Computed values

CsBr (Fm3̄m) (same cell size and shape as CsI) was studied in DFT-LDA (remark: doubtful), where its hole effective mass m_h* harmonically averaged over directions equals 1.799 m_e.
Within DFT (PBEsol), CuAl₃ (Pm3̄m) is found to have a shear sound speed (polycrystalline) of 3.135 km s⁻¹ and a Θ_D (elastic) of 426.4 K.
HgZn₂SSe₂ (I4̄m2) was studied in r2SCAN meta-GGA, where its electron effective mass m* equals 0.09 m_e.
HfTaC₂ (P3̄m1) was studied in DFT (PBEsol) (remark: without LO-TO splitting), where its highest optical phonon frequency at Γ equals 644 1/cm.
Within PET-OMat-S (machine-learned potential), layered RhLiO₂ (uniaxially strained by -0.8% along [112̄0]) is found to have a lowest zone-center optical phonon frequency (negative if imaginary) of 140.0 1/cm.
Within DFT (PBE), YLaS₂ (P4/mmm) is found to have an average DOS within approximately ±0.4 eV of the Fermi level of 0.514 states/eV per atom and a formation energy referenced to the Fm3̄m phases of LaS and YS of 46.88 meV per atom.
Within PET-MAD-S 1.6+D3(BJ) (machine-learned potential), rhombohedral KNbO3 (R3m) (-0.75% biaxial strain in the (0001) plane) is found to have an E_strained − E_unstrained of 1.179 meV per atom and a mean biaxial stress (tension positive) of -1.986 GPa.
In₃As₂Sb (I4̄m2) was studied in DFT-LDA, where its single-crystal elastic constant C44 equals 33.89 GPa, its Hill-averaged Poisson ratio equals 0.300, its calculated Vickers hardness (empirical relation) equals 3.897 GPa, its longitudinal wave velocity of the polycrystalline aggregate equals 3.931 km s⁻¹, its shear sound speed (polycrystalline) equals 2.099 km s⁻¹ and its Θ_D (elastic) equals 226.9 K.
AlSc₃N (Pm3̄m) was studied in DFT-LDA, where its average DOS within approximately ±0.2 eV of the Fermi level equals 0.439 states/eV per atom.
Within PET-OMAD-S (machine-learned potential), CsCl-type CdCa is found to have a longitudinal wave velocity of the polycrystalline aggregate of 3.635 km s⁻¹, a shear sound speed (polycrystalline) of 2.045 km s⁻¹ and a Θ_D (elastic) of 226.6 K.
Within DFT (PBEsol), La2C (R-3m) is found to have a density of 6.033 g/cm3, a ⟨d_NN⟩ of 2.558 angstrom, a lattice constant a of 3.662 angstrom, a cell length c of 20.61 angstrom and a ⟨d⟩ from the La site to its 3 NNs of 2.558 angstrom.
graphite (C) (P6₃/mmc) (under biaxial strain of +0.5% in the (0001) plane) was studied in rev-vdW-DF2, where its lattice constant a equals 2.477 angstrom, its cell length c equals 6.585 angstrom, its density equals 2.279 g/cm3, its ⟨d_NN⟩ equals 1.430 angstrom, its shortest C nearest-neighbour distance equals 1.430 angstrom and its maximum first-shell bond length around carbon equals 1.430 angstrom. When unstrained C (graphite, P63/mmc) is measured, a = 2.456, c = 6.706 Å. When unstrained C (lonsdaleite (hexagonal diamond), P63/mmc) is measured, the density is 3.51 g/cm³ (calculated density).